DFT results

At the DFT (r2SCAN) level, Li2CaBaP2 (P-3m1, no. 164) shows a mass density of 3.183 g/cm3, a mean nearest-neighbour distance of 2.758 Å, a lattice parameter a of 4.413 Å, a lattice parameter c of 7.832 Å and an average Li-site bond length (3 nearest neighbors) of 2.563 Å. According to DFT (r2SCAN), ZnHg2MgCd2S6 (Cm, no. 8) (-3% biaxial strain parallel to (001), zero out-of-plane strain) (remark: without LO-TO splitting) has a highest phonon wavenumber at q = 0 (without LO–TO splitting) of 393 cm⁻¹. According to RS-DDH, orthorhombic barium titanate ([010]–[001] shear strain: +1.5%) has a calculated Eg (direct) of 4.408 eV. As measured, unstrained BaTiO3 (P4mm) has a smallest direct gap of 3.05 eV (298 K, optical absorption). At the AM05 level, nickel selenide (P42/mmc, no. 131) shows an electronic DOS in a window of about ±0.4 eV centered on the Fermi energy of 0.752 states/eV per atom. According to r²SCAN+rVV10, FeMnBaP2 (I-4m2, no. 119) (remark: doubtful: the cells may be in different spin or electronic states, so their differences needn't come from the stated change) has an electronic DOS in a window of about ±0.4 eV centered on the Fermi energy of 0.670 states/eV per atom. According to DFT (r2SCAN), AlGa3N2P2 (Cm, no. 8) (+1.5% uniaxial strain parallel to [010]) has a longest Ga–neighbour distance in the first coordination sphere of 2.321 Å and an avg. transverse strain εT of -0.350 %. At the SevenNet-0 (machine-learned potential) level, AlCu2Ti (P63/mmc, no. 194) shows a bulk modulus B of 122 GPa. According to DFT (PBEsol), CuLaGe2 (R-3m, no. 166) (remark: doubtful) has a directionally averaged bare plasma frequency of 3.039 eV, a ħω_p,ab of 3.309 eV and a free-carrier plasma energy in the c direction of 2.410 eV. At the DFT (PBEsol) level, Rh6Ti2B (Fm-3m, no. 225) shows an average volume per atom of 13 A^3/atom. At the hybrid DFT (HSE06) level, CsBC (P63/mmc) shows a calculated band gap Eg of 0.4 eV. According to vdW-DF-cx, LiCuS (P63/mmc) has a heat of formation of -0.8 eV/atom. According to DFT (LDA), CuSiP2 (P-4m2, no. 115) has a heat of formation of -0.2 eV/atom. At the DFT (LDA) level, AlFeMn (P4/nmm, no. 129) (remark: doubtful) shows an average volume per atom of 11 A^3/atom. According to MS0, Be4CdMgTe6 (P3m1, no. 156) (remark: doubtful: it includes the strain energy of another functional's geometry) has a heat of formation of -0.5 eV/atom. According to PET-MAD-S 1.6 (machine-learned potential), VAu3S2Te2 (Cmm2, no. 35) (remark: without LO-TO splitting) has a highest phonon wavenumber at q = 0 (without LO–TO splitting) of 364 cm⁻¹. According to DFT (r2SCAN), La6N2O2Se3S (Cm) has an average volume per atom of 24 A^3/atom. At the HSE12s+SOC level, Ni2LiSi (Fm-3m, no. 225) shows a minimum optical phonon frequency ω_min at the Γ point (imaginary modes negative) of 192.4 cm⁻¹. According to DFT (r2SCAN), lanthanum oxide (R-3c, no. 167) has a heat of formation of -3.6 eV/atom. When La2O3 (A-type, P-3m1) is measured, the formation enthalpy is -1793.7 kJ/mol (298 K). According to DFT (r2SCAN), ZnPdHf4 (Cmmm, no. 65) has an average volume per atom of 19 A^3/atom. According to DFT (LDA), Mg4ZnCdO6 (C2/m) has a bulk modulus B of 169 GPa. At the PBEsol+DMFT level, WTi (Fd-3m, no. 227) shows a maximum PM-phase persistent d-shell moment of 0.265 μB, a largest unscreened (instantaneous) d-shell local moment of 1.633 μB and a QP mass enhancement of 1.169. According to DFT (LDA), Pt3C (R-3c, no. 167) has an electronic DOS in a window of about ±0.4 eV centered on the Fermi energy of 0.492 states/eV per atom. At the DFT (LDA) level, ZnNiPtAg (I-4m2, no. 119) (same cell size and shape as MgPtNiZn) shows an electronic DOS in a window of about ±0.2 eV centered on the Fermi energy of 0.510 states/eV per atom, an average vF of 5.297 10⁵ m/s and a largest on-site spin moment of 0.000 μB. At the DFT (PBEsol) level, In3PtSn8 (Pm-3m) shows a C11 of 76.72 GPa, a C12 of 41.87 GPa and a C44 of -2.12 GPa.